Computed values

formula & case & functional & remark & result \\
\hline
α-cristobalite SiO2(101) with 4.9 single silanols per nm² & C atom (in C7H12HfN; bonded to H, 2 C and Hf; one of 5 alike) of the adsorbed product of the step O-Hf(C5H5)(NMe2)2* + H2 → O-HfH(C5H5)(NMe2)* + HNMe2 (earlier: HfCp(NMe2)3 binds at O-H and loses NMe2 as HNMe2), coverage 0.61 per nm² & r2SCAN on r2SCAN+rVV10 geometries & the product may have lower forms & Bader charge of C (ground state) -0.09 e; Bader charge of C (with the core hole, counting its charge) -1.29 e; adsorbate's gain of Bader electrons with the core hole (which overstates the charge transfer) 0.11; range of the initial-state C 1s shifts over the like atoms (highest less lowest) 0.13 eV \\
clean Ru(0001) & C atom (bonded to N and 3 C) of intact adsorbed tBuNH2, adsorption density 0.99 nm⁻² & r2SCAN on r2SCAN+rVV10 geometries & - & Bader charge of C (ground state) 0.35 e; Bader charge of C (with the core hole, counting its charge) -0.73 e; adsorbate's gain of Bader electrons with the core hole (which overstates the charge transfer) 0.41 \\
α-Al$_{2}$O$_{3}$ (0001) (hydroxylated, bridging OH: 15.3 nm⁻²) & C atom (in C4H10Al; bonded to 3 H and C; one of 2 alike) of the adsorbed product of the step O-H* + AlEt3 → O-AlEt2* + C2H6, adsorption density 0.73 nm⁻² & r2SCAN on r2SCAN+rVV10 geometries & the product may have lower forms & Bader charge of C (ground state) 0.07 e; Bader charge of C (with the core hole, counting its charge) -1.09 e; adsorbate's gain of Bader electrons with the core hole (which overstates the charge transfer) 0.08; range of the initial-state C 1s shifts over the like atoms (highest less lowest) 0.07 eV \\
a-InGaZnO$_{4}$ with OH coverage of 6.9 nm⁻² & C atom (bonded to 2 H, O and C; one of 4 alike) of intact adsorbed Si(OEt)4, adsorption density 0.86 nm⁻² & r2SCAN on r2SCAN+rVV10 geometries & one small patch, and a learned potential made the glass; the surface is metastable, as it has a lower form; partly dissociated, with a bond stretched by over 18%; a bond of the surface opens & Bader charge of C (ground state) 0.52 e; Bader charge of C (with the core hole, counting its charge) -0.56 e; adsorbate's gain of Bader electrons with the core hole (which overstates the charge transfer) 0.09; range of the initial-state C 1s shifts over the like atoms (highest less lowest) 0.18 eV \\
(2×2)-O_fcc/Ir(111) at θ_O = 0.25 & C atom (bonded to H and 2 O) of intact adsorbed HCOOH, adsorption density 0.98 nm⁻² & r2SCAN on r2SCAN+rVV10 geometries & - & Bader charge of C (ground state) 1.62 e; Bader charge of C (with the core hole, counting its charge) 0.43 e; adsorbate's gain of Bader electrons with the core hole (which overstates the charge transfer) 0.85 \\
hydroxylated monoclinic HfO2(-111), with 2.3 terminal OH and 2.3 bridging OH per nm² & C atom (in C2H5S; bonded to 3 H and C) of the adsorbed product of the step OH* + EtSH → SEt* + H2O, coverage 0.76 per nm² & r2SCAN on r2SCAN+rVV10 geometries & the product may have lower forms & Bader charge of C (ground state) 0.06 e; Bader charge of C (with the core hole, counting its charge) -1.09 e; adsorbate's gain of Bader electrons with the core hole (which overstates the charge transfer) 0.17 \\
(2×1)-reconstructed Si(100) surface with each dimer atom capped by one H & C atom (in C4H10AlO; bonded to 3 H and Al) of the adsorbed product of the step Si-H* + AlMe2(OiPr) → Si-AlMe(OiPr)* + CH4, adsorption density 0.85 nm⁻² & r2SCAN on r2SCAN+rVV10 geometries & the product may have lower forms & Bader charge of C (ground state) -0.75 e; Bader charge of C (with the core hole, counting its charge) -1.38 e; adsorbate's gain of Bader electrons with the core hole (which overstates the charge transfer) 0.25 \\
bare RuAl (110) substrate & C atom (in C10H9Co2O4; bonded to O and Co, and to 2 Ru and Al of the surface) of reacted dicobalt hexacarbonyl tert-butylacetylene (split into C10H9Co2O4 (on Al and Ru), 2 × CO (on Ru) and H (on Ru)), adsorption density 1.00 nm⁻² & r2SCAN on r2SCAN+rVV10 geometries & other products may be lower & Bader charge of C (ground state) 0.40 e; Bader charge of C (with the core hole, counting its charge) -0.26 e; adsorbate's gain of Bader electrons with the core hole (which overstates the charge transfer) 1.05 \\
p(2×1)-O/Mo(110) (0.5 ML, threefold hollow) & C atom (bonded to H, 2 C and Hf; one of 5 alike) of intact adsorbed HfCp(NMe2)3, adsorption density 0.89 nm⁻² & r2SCAN on r2SCAN+rVV10 geometries & at best metastable, as a reacted form is lower & Bader charge of C (ground state) -0.19 e; range of the initial-state C 1s shifts over the like atoms (highest less lowest) 0.14 eV \\
4H-carborundum & native C interstitial neighboring O in an interstitial position ($\mathrm{C_{i}}$–$\mathrm{O_{i}}$), 4H polytype, +2 charge state, C site with 4 Si neighbors at 1.88–1.90 Å & r2SCAN & - & Bader charge of C (one atom 1.0 Å from the defect's centre) -0.72 e; Bader charge of C (one atom 1.1 Å from the defect's centre) -0.81 e; Bader charge of Si (one atom 1.4 Å from the defect's centre) 2.86 e; Bader charge of C (one atom 2.5 Å from the defect's centre) -1.60 e; Bader charge of Si (mean over 2 atoms 2.5 Å from the defect's centre) 2.75 e; Bader charge of C (mean over 2 atoms 2.6 Å from the defect's centre) -2.74 e \\
clean (0001) surface of β-Si$_{3}$N$_{4}$ & C atom (bonded to 3 H and C) of intact adsorbed acetic acid, adsorption density 0.67 nm⁻² & r2SCAN on r2SCAN+rVV10 geometries & the surface is metastable, as it has a lower form; at best metastable, as a reacted form is lower & Bader charge of C (ground state) -0.01 e; Bader charge of C (with the core hole, counting its charge) -1.11 e; adsorbate's gain of Bader electrons with the core hole (which overstates the charge transfer) 0.22 \\
gaseous ethyldimethylamine (NEtMe2) & C atom (bonded to 3 H and C), molecule in isolation & r2SCAN on r2SCAN+rVV10 geometries & - & Bader charge of C (ground state) 0.03 e; Bader charge of C (with the core hole, counting its charge) -1.13 e \\